Q: What does DFT (r2SCAN) give for NiMnYSi2 in I-4m2, tetragonal?
A: The bare plasma frequency ω_pl is 4.00 eV, the v_F,rms is 4.87 ×10⁵ m/s, the electrical resistivity times electron MFP is 17.8 ×10⁻¹⁶ Ω m², the smallest intraband plasma frequency is 3.55 eV, the maximum Drude plasma frequency is 4.79 eV and the ρ_0λ along the best axis is 13.4 ×10⁻¹⁶ Ω m².

Q: What does DFT (r2SCAN) give for Y5Se2S5 in C2/m, monoclinic?
A: The absorption cross section per particle volume (C_abs/V) for a small sphere immersed in water, 400 to 700 nm is 2.3 μm²/μm³ and the absorption cross section per particle volume (C_abs/V) for a small sphere immersed in water, 700 to 1350 nm is 9.8 μm²/μm³.

Task: estimate the r2SCAN+U result for rhodochrosite (manganese(II) carbonate).
Answer: 3d-projected electron count per Mn site in the occupied bands 5.2, Mn 3d-band center vs. VBM (occupied states) -2.08 eV, 2p-projected electron count per C site in the occupied bands 1.4, C 2p-band center vs. VBM (occupied states) -7.19 eV, 2p-projected electron count per O site in the occupied bands 4.9 and O 2p-band center vs. VBM (occupied states) -4.39 eV

Q: What does r2SCAN+rVV10 give for IrLa4AsSe2 in P2/m, monoclinic?
A: The absorptive part of the interband relative permittivity at 3 eV is 10 and the absorptive part of the interband relative permittivity at 5 eV is 9.2.